Co(acac)2 adsorbed on Co/Si-terminated CoSi(100) precovered with 14.1 Si per nm², 1.56 nm² cell, acac: acetylacetonate; optB88-vdW//rev-vdW-DF2 (remark: the same calculation in rev-vdW-DF2 missed its lab check on clean surfaces; the surface itself rearranges; an adsorbed state may be short-lived); E$_{ad}$ (negative = bound): -2.49 eV; adsorption energy relative to that on the clean surface (positive = destabilized): 0.54 eV
oxygen vacancy near the interface between amorphous Al$_{2}$O$_{3}$ and ZnO(11-20), ZnO side of interface 1, depth 3.8 Å, 4 Zn first neighbours; TASK (remark: one site in one model; a metastable level in HSE06; the same calculation in HSE06 missed its lab check); thermodynamic charge transition level ε(+2/+1) referenced to the ZnO valence band maximum: 1.07 eV; thermodynamic charge transition level ε(+1/0) referenced to the ZnO valence band maximum: 0.19 eV
zincblende ZnS(110) surface with one H$_{2}$S adsorbed per surface Zn atom and 1/3 of the molecules dissociated to SH + H, band of the S-H stretch of hydrogen-bonded SH2 bonded to Zn (the higher in wavenumber of 2 such; one mode per cell) at the reacting site before the step S-H* + HfCl4 → S-HfCl3* + HCl, 1.2 nm² per periodic cell; PBEsol; harmonic frequency: 2077 1/cm
bare Rh(111) substrate, ordered monolayer of the phosphonic acid C11H23O3P (R-PO(OH)2 → RPO3H* + ½ H2, R = undec-10-enyl), grafting density 4.02 molecules/nm², 1 per simulation cell; rev-vdW-DF2 (remark: this kind of calculation missed its lab check; such tilts were far too large); polar angle of the tail axis measured from the substrate normal: 49 degrees
bare Ir(111) substrate, ordered monolayer of the sulfonic acid C8H18O3S (R-SO3H → RSO3* + ½ H2, R = octyl), grafting density 4.49 molecules/nm², 2 per simulation cell; rev-vdW-DF2 (remark: this kind of calculation missed its lab check; such tilts were far too large); average chain tilt angle with respect to the surface normal: 37.5 degrees
TiB$_{2}$ (P6/mmm, no. 191), C$_{\mathrm{i}}$ migration, highest saddle point for diffusion in the (001) plane, C coordinated by 2 B and 3 Ti; r²SCAN; C Bader charge: -1.82 e; carbon atomic volume V from Bader partitioning: 8.9 Å^3
β-Ga2O3 (C2/m), Mg on Ga's site, charge -1, at a 6-fold site of Ga, Cs symmetry, atom: the defect's Mg, with 6 O as neighbours; HSE06 at r2SCAN's lattice; Einstein wavenumber ν̃_E in the stiffest direction with the remaining atoms held fixed: 390 1/cm
Ru (P6$_{3}$/mmc, no. 194), Cu-F complex (substitutional Cu and off-center substitutional F on two Ru sites), supercell with 96 lattice sites; r²SCAN; Cu–F distance in the lowest-energy configuration found: 2.23 Å
MgO (Fm-3m, no. 225), Zn$_{\mathrm{i}}$ defect, neutral charge state; HSE06; d_Zn–O (3 nearest O): 1.96 Å; k$_{stretch}$(Zn–O) for the 3 nearest O atoms: 8.8 eV/Å²; distance between Zn and its nearest Mg neighbour: 2.10 Å; spring constant for stretching between zinc and the closest magnesium atom: 15.5 eV/Å²
ligand-exchange pathway from TiF$_{4}$ + GeH$_{4}$ to TiHF$_{3}$ + GeH$_{3}$F in the gas phase; transition-state theory with Eckart tunneling on CCSD(T)//ωB97X-D3(BJ) (remark: not checked against measurements; its basis overbinds saddles with such heavy atoms, so the barrier is probably too low); log₁₀ of the rate coefficient in cm³ molecule⁻¹ s⁻¹ at 100 °C in the high-pressure limit: -32.0; log₁₀ of the rate coefficient in cm³ molecule⁻¹ s⁻¹ at 200 °C in the high-pressure limit: -27.8; log₁₀ of the rate coefficient in cm³ molecule⁻¹ s⁻¹ at 300 °C in the high-pressure limit: -25.0; log₁₀ of the rate coefficient in cm³ molecule⁻¹ s⁻¹ at 400 °C in the high-pressure limit: -23.1
gas-phase ligand exchange TiCpCl3 + AlCl3 → TiCl4 + AlCpCl2; PBE0-D3(BJ)//ωB97X-D3(BJ) (remark: not checked against measurements; the saddle lies below the separated products); singlet TS enthalpy relative to isolated reactants (T = 298 K): 73.6 kJ mol⁻¹
amorphous Ga-Zn oxide (Ga:Zn = 2:1), O atom (bonded to 3 Ga; 2.81 Å from the defect) at an O vacancy (charge +2; the missing O was bonded to 2 Ga and 1 Zn; nearest metals Zn at 2.2 Å, Ga at 2.7 Å, Ga at 3.3 Å, Ga at 3.5 Å and Zn at 3.5 Å); HSE06 on r2SCAN geometries (remark: such values missed their lab check; a learned potential made the glass); ¹⁷O quadrupolar coupling constant C_Q: 6.27 MHz
2H-phase MoSe$_{2}$ (P63/mmc) with 1% N-for-Se substitution (dopant concentration 3.2×10²⁰ cm⁻³), layered bulk, neutral dopants in a periodic supercell, undoped r2SCAN+rVV10 lattice parameters, without SOC; r2SCAN on r2SCAN+rVV10 geometries (remark: not checked against measurements; its carriers are neither clearly free nor bound); doping-induced conduction band edge shift (aligned at the host cores): 0.030 eV; CBM spectral weight: 95 %; N-projected weight of the conduction-band edge: 0.1 %; conduction-band-edge spin splitting ΔE$_{c}$ (minority − majority): 0.009 eV
GaN (P6$_{3}$mc, no. 186), ordered alloy with silicon at a site fraction x = 1/8 on the gallium sublattice, wurtzite phase, neutral Ga$_{7}$SiN$_{8}$ cell with P3m1 symmetry, under uniaxial tensile stress in the [0001] direction; RPBE (remark: not checked against measurements; earlier instabilities weren't tested); ideal strength in tension (first peak of the true stress vs. strain curve): 18.7 GPa; engineering strain at the peak of the tensile stress–strain curve: 10.9 %; Δσ$_{ideal}$/σ$_{ideal}$(pure host): -28.4 %
bare (10-10) face of AlN, Cl atom (bonded to Cl, and to Al of the surface) of intact adsorbed Cl2, coverage = 1.08/nm2; r2SCAN ΔSCF on r2SCAN+rVV10 geometries (remark: not checked against measurements; at best metastable, as a reacted form is lower); initial-state component of the Cl 2p3/2 binding-energy shift with respect to Cl bonded to one other Cl in the free Cl$_{2}$ molecule: -0.26 eV
hexafluoroacetylacetone (enol) adsorbed on hydroxylated monoclinic HfO2(-111), with 2.3 terminal OH, 2.3 bridging OH and 2.3 H2O per nm², coverage 0.76 per nm², reacted: split into C5HO2F6 (on Hf) and H (on O), 1 O-H bond opened; HSE06-D3//r2SCAN+rVV10 (remark: not checked against measurements; other products may be lower); reactive adsorption energy relative to the gas-phase molecule (negative = exothermic): -1.57 eV